Calculated properties

VNi₂Al(110) surface (P4/mmm, no. 123), d_slab = 7.5 Å / HSE06 (remark: doubtful: the cells may be in different spin or electronic states, so their differences needn't come from the stated change) / density of states within about 0.2 eV of the Fermi level: 0.444 states/eV per atom
HfPt2Au (P4/mmm), (110) surface, 9.7 Å film / PBEsol / density of states within about 0.2 eV of the Fermi level: 0.380 states/eV per atom
Hf₄CoBi₂(100) surface (I4/mcm, no. 140), d_slab = 10.9 Å / PBEsol / density of states within about 0.2 eV of the Fermi level: 0.997 states/eV per atom
AuCu3-type YPd₃ / PBEsol / density of states within about 0.2 eV of the Fermi level: 0.542 states/eV per atom / mean Fermi velocity: 4.212 10⁵ m/s
ordered Cr₂In₀.₅Al₀.₅C(11-20) surface (P-6m2, no. 187), d_slab = 4.3 Å / r2SCAN / density of states within about 0.2 eV of the Fermi level: 0.619 states/eV per atom / spin polarisation near the Fermi level: 20.63 % / largest spin moment on one atom: 2.725 μB
BaMg₂Ag₄Zn(11-20) surface (R-3m, no. 166), d_slab = 11.5 Å / r2SCAN / density of states within about 0.2 eV of the Fermi level: 0.485 states/eV per atom
La₂Sc₂Sb₂P(100) surface (I4/mmm, no. 139), d_slab = 9.6 Å / PBEsol / density of states within about 0.2 eV of the Fermi level: 1.194 states/eV per atom
TiAu, (100) film, about 14 Å thick / r2SCAN / density of states within about 0.2 eV of the Fermi level: 0.779 states/eV per atom / spin polarisation near the Fermi level: 19.37 % / largest spin moment on one atom: 1.021 μB
YScCu(110) surface (I4mm, no. 107), d_slab = 14.1 Å / r2SCAN+D3(BJ)-ATM / density of states within about 0.2 eV of the Fermi level: 1.152 states/eV per atom
Zr₃Fe₂Ir(110) surface (P4/mmm, no. 123), d_slab = 4.5 Å / HISS / density of states within about 0.2 eV of the Fermi level: 0.432 states/eV per atom / spin polarisation near the Fermi level: 4.92 % / largest spin moment on one atom: 3.024 μB
Y₃Au₂Zn₃, (010)-oriented slab, approximately 10 Å thick, indexed in the unit cell of the ordered structure / BEEF-vdW / density of states within about 0.2 eV of the Fermi level: 0.920 states/eV per atom
CaYRhGa(010) surface (Amm2, no. 38), d_slab = 6.0 Å / r2SCAN / density of states within about 0.2 eV of the Fermi level: 0.844 states/eV per atom
HfNiGe₂ (Pmn2₁, no. 31) / BLYP / density of states within about 0.2 eV of the Fermi level: 0.406 states/eV per atom
Co₂Ni₃As₂, (010)-oriented slab, roughly 11 angstroms thick, using the ordered phase's crystallographic axes, outermost cobalt atoms replaced by ruthenium / HSE06 (remark: doubtful: the cells may be in different spin or electronic states, so their differences needn't come from the stated change) / density of states within about 0.2 eV of the Fermi level: 0.528 states/eV per atom
PdPtGe (P4/nmm, no. 129) / MS-B86bl / density of states within about 0.2 eV of the Fermi level: 0.155 states/eV per atom
Ir₈Rh, (100)-oriented slab, ~8 Å thick ({110} of the parent cubic lattice), outermost Ir replaced by Co / LDA+SOC / density of states within about 0.2 eV of the Fermi level: 1.496 states/eV per atom / largest spin moment on one atom: 1.751 μB / largest orbital moment on one atom, in size: 0.106 μB
Sc₂PdAg(110) surface (P4/mmm, no. 123), d_slab = 9.4 Å / PBEsol / density of states within about 0.2 eV of the Fermi level: 0.898 states/eV per atom
Zr₄NiGe (I422, no. 97) / PBEsol / density of states within about 0.2 eV of the Fermi level: 1.133 states/eV per atom / shear modulus (Hill average): 31.56 GPa / Young's modulus (Hill average): 87.32 GPa / elastic constant C11: 180.5 GPa / elastic constant C12: 99.76 GPa / elastic constant C13: 114.4 GPa
LaRhPdSbAs, (100)-oriented slab, roughly 9 angstroms thick, using the ordered phase's crystallographic axes, outermost rhodium atoms replaced by copper / PBEsol / density of states within about 0.2 eV of the Fermi level: 0.422 states/eV per atom
Au₅Cu(10-10) surface (P-62m, no. 189), d_slab = 12.7 Å / r2SCAN+SOC / density of states within about 0.2 eV of the Fermi level: 0.272 states/eV per atom
BaPd₂Au₄ (I4/mmm, no. 139) / BEEF-vdW / density of states within about 0.2 eV of the Fermi level: 0.343 states/eV per atom
UIr₂Si₂(100) surface (P4/nmm, no. 129), d_slab = 8.1 Å / HSE06 (remark: not the ground state) / density of states within about 0.2 eV of the Fermi level: 0.410 states/eV per atom / spin polarisation near the Fermi level: -16.22 % / largest spin moment on one atom: 2.096 μB
Ta₆RhPt₅(001) surface (Immm, no. 71), d_slab = 17.8 Å / SCAN+rVV10 / density of states within about 0.2 eV of the Fermi level: 0.647 states/eV per atom
Ti (P6/mmm) / PBEsol / density of states within about 0.2 eV of the Fermi level: 0.992 states/eV per atom / mean Fermi velocity: 2.334 10⁵ m/s
PtPd₂Te₆, (11-20)-oriented slab, ~10 Å thick ({10-10} of the parent hexagonal lattice), outermost Te replaced by Se / vdW-DF3-opt2 / density of states within about 0.2 eV of the Fermi level: 0.474 states/eV per atom
Nb₈Rh (I4/mmm, no. 139) / TM / density of states within about 0.2 eV of the Fermi level: 0.886 states/eV per atom
CaNi₂SiAs (I4mm, no. 107) / r2SCAN-L / density of states within about 0.2 eV of the Fermi level: 0.631 states/eV per atom
Hf₂Nb₃C₂N₃ (C2/m, no. 12) / HSE06 / density of states within about 0.2 eV of the Fermi level: 0.287 states/eV per atom
Hf5N4 (I4/m), (100) surface, 10.6 Å film / HSE06 / density of states within about 0.2 eV of the Fermi level: 0.387 states/eV per atom
CaAuInGa(110) surface (C2/m, no. 12), d_slab = 8.2 Å / HSEsol+SOC (remark: doubtful) / density of states within about 0.2 eV of the Fermi level: 0.354 states/eV per atom
VMo₂ (P2₁/m, no. 11) / LDA / density of states within about 0.2 eV of the Fermi level: 0.624 states/eV per atom
SrRhNiSb₂ (P4/nmm, no. 129) / HSE06 / density of states within about 0.2 eV of the Fermi level: 0.494 states/eV per atom